At the HSE06 level, Rh3Ta (P63/mmc) (on the lattice of WRh3) shows a calculated electronic band gap of 0.00 eV.